DFT results

Formula, Symmetry, Theory, IP [eV]
(010)-oriented monoclinic arsenic selenide surface, P21/c, r2SCAN+rVV10, 5.5
(010)-oriented orthorhombic La2TaNbO2N4 surface, Pmn21, r²SCAN, 4.9